Formula	Symmetry	Case	Theory	Remark	Result
trigonal V2MoO6	P-31m	cell parameters taken from Nb2MoO6	PBEsol+DMFT	-	largest paramagnetic-state d-shell local moment at long times 1.861 μB; largest instantaneous d-shell moment m_inst 2.152 μB
tetragonal Hf3VCo4	P4/mmm	-	PBEsol+DMFT	-	largest paramagnetic-state d-shell local moment at long times 0.637 μB; largest instantaneous d-shell moment m_inst 2.012 μB; quasiparticle mass enhancement 1.788
tetragonal Sr2Ni2GeSi	P4mm	-	PBEsol+DMFT	-	largest paramagnetic-state d-shell local moment at long times 0.061 μB; largest instantaneous d-shell moment m_inst 0.981 μB; quasiparticle mass enhancement 1.131
cubic nickel orthosilicate (Ni2SiO4)	Fd-3m	external pressure of 20 GPa	PBEsol+DMFT	-	largest paramagnetic-state d-shell local moment at long times 1.857 μB; largest instantaneous d-shell moment m_inst 1.894 μB
Pd6CoAl2	Fmmm	-1% biaxial strain in the (001) plane	PBEsol+DMFT	-	largest paramagnetic-state d-shell local moment at long times 1.863 μB; largest instantaneous d-shell moment m_inst 1.968 μB
tetragonal Mn2Fe3Pt2Ni3	P4/mmm	-	PBEsol+DMFT	-	largest paramagnetic-state d-shell local moment at long times 3.444 μB; largest instantaneous d-shell moment m_inst 3.624 μB
tetragonal Sc4RuCo	P4/mmm	-	PBEsol+DMFT	-	largest paramagnetic-state d-shell local moment at long times 0.432 μB; largest instantaneous d-shell moment m_inst 1.452 μB; quasiparticle mass enhancement 1.340
monoclinic Nb2TiO6	C2/c	-	PBEsol+DMFT	-	largest paramagnetic-state d-shell local moment at long times 0.180 μB; largest instantaneous d-shell moment m_inst 1.460 μB; quasiparticle mass enhancement 1.186
tetragonal ScMnRh2	P4/mmm	-	PBEsol+DMFT	-	largest paramagnetic-state d-shell local moment at long times 3.888 μB; largest instantaneous d-shell moment m_inst 4.001 μB
tetragonal Cs2RuCl2Br4	I4/mmm	-	PBEsol+DMFT	-	largest paramagnetic-state d-shell local moment at long times 1.774 μB; largest instantaneous d-shell moment m_inst 2.158 μB
orthorhombic MnNi5Ga6	Immm	+1% biaxial strain parallel to (001)	PBEsol+DMFT	not the ground state	largest paramagnetic-state d-shell local moment at long times 1.922 μB; largest instantaneous d-shell moment m_inst 2.577 μB
tetragonal Ti2MnIr2PdAl2	P-4m2	-	PBEsol+DMFT	-	largest paramagnetic-state d-shell local moment at long times 0.189 μB; largest instantaneous d-shell moment m_inst 1.851 μB; quasiparticle mass enhancement 1.139
rhombohedral YCuO3	R-3c	-0.8% biaxial strain parallel to (0001)	PBEsol+DMFT	-	largest paramagnetic-state d-shell local moment at long times 0.125 μB; largest instantaneous d-shell moment m_inst 0.952 μB; quasiparticle mass enhancement 1.343
tetragonal Ti2Ag	I4/mmm	+1.5% strain along the [100] axis, no transverse cell relaxation	PBEsol+DMFT	-	largest paramagnetic-state d-shell local moment at long times 0.109 μB; largest instantaneous d-shell moment m_inst 1.681 μB; quasiparticle mass enhancement 1.175
NbCoNiAl	F-43m	-1.5% biaxial strain in the (001) plane	PBEsol+DMFT	-	largest paramagnetic-state d-shell local moment at long times 0.433 μB; largest instantaneous d-shell moment m_inst 1.716 μB; quasiparticle mass enhancement 1.528
tetragonal VCo3	I4/mmm	-	PBEsol+DMFT	-	largest paramagnetic-state d-shell local moment at long times 0.430 μB; largest instantaneous d-shell moment m_inst 1.848 μB; quasiparticle mass enhancement 1.609
monoclinic CrTi3P4	P2/m	-	PBEsol+DMFT	not the ground state	largest paramagnetic-state d-shell local moment at long times 1.778 μB; largest instantaneous d-shell moment m_inst 2.528 μB
MgMnRu4Ga2	P4/mmm	at 2.5 GPa	PBEsol+DMFT	-	largest paramagnetic-state d-shell local moment at long times 2.746 μB; largest instantaneous d-shell moment m_inst 3.090 μB
tetragonal CrAl3	I4/mmm	uniaxial strain ε = -1% along [001]	PBEsol+DMFT	not the ground state	largest paramagnetic-state d-shell local moment at long times 2.033 μB; largest instantaneous d-shell moment m_inst 2.678 μB
rhombohedral Sr3Rh7Cu2	R-3m	external pressure of 2.5 GPa	PBEsol+DMFT	-	largest paramagnetic-state d-shell local moment at long times 0.149 μB; largest instantaneous d-shell moment m_inst 1.171 μB; quasiparticle mass enhancement 1.242
hexagonal NbW2AlC2	P63/mmc	-	PBEsol+DMFT	-	largest paramagnetic-state d-shell local moment at long times 0.000 μB; largest instantaneous d-shell moment m_inst 1.637 μB; quasiparticle mass enhancement 1.009
orthorhombic Mn3P	Cmcm	-	PBEsol+DMFT	not the ground state	largest paramagnetic-state d-shell local moment at long times 3.134 μB; largest instantaneous d-shell moment m_inst 3.393 μB
TiMn2Te6	C2/m	+4.5% shear strain between [010] and [001]	PBEsol+DMFT	-	largest paramagnetic-state d-shell local moment at long times 2.901 μB; largest instantaneous d-shell moment m_inst 3.179 μB
La3Ni2O7	I4/mmm	-	PBEsol+DMFT	-	largest paramagnetic-state d-shell local moment at long times 1.134 μB; largest instantaneous d-shell moment m_inst 1.567 μB; quasiparticle mass enhancement 6.853
Zr3TiAs4	P3m1	-	PBEsol+DMFT	-	largest paramagnetic-state d-shell local moment at long times 0.140 μB; largest instantaneous d-shell moment m_inst 1.617 μB; quasiparticle mass enhancement 1.074
CrRh3	Pm-3m	-	PBEsol+DMFT	-	largest paramagnetic-state d-shell local moment at long times 1.630 μB; largest instantaneous d-shell moment m_inst 2.623 μB; quasiparticle mass enhancement 2.418
Ca2RuBiO6	Fm-3m	-	PBEsol+DMFT	-	largest paramagnetic-state d-shell local moment at long times 2.501 μB; largest instantaneous d-shell moment m_inst 2.796 μB
tetragonal CoGeOS	P4/nmm	-	PBEsol+DMFT	-	largest paramagnetic-state d-shell local moment at long times 0.477 μB; largest instantaneous d-shell moment m_inst 1.576 μB; quasiparticle mass enhancement 1.804
monoclinic MoSn2S2Se4	C2/m	-	PBEsol+DMFT	-	largest paramagnetic-state d-shell local moment at long times 1.340 μB; largest instantaneous d-shell moment m_inst 2.151 μB
tetragonal Rh2CoSb	I4/mmm	-	PBEsol+DMFT	-	largest paramagnetic-state d-shell local moment at long times 1.406 μB; largest instantaneous d-shell moment m_inst 1.781 μB; quasiparticle mass enhancement 3.409
orthorhombic Mn5Co6Zn	Cmmm	-	PBEsol+DMFT	-	largest paramagnetic-state d-shell local moment at long times 3.195 μB; largest instantaneous d-shell moment m_inst 3.428 μB
cubic Cs2LiCoC6N6	Fm-3m	-	PBEsol+DMFT	-	largest paramagnetic-state d-shell local moment at long times 0.000 μB; largest instantaneous d-shell moment m_inst 1.255 μB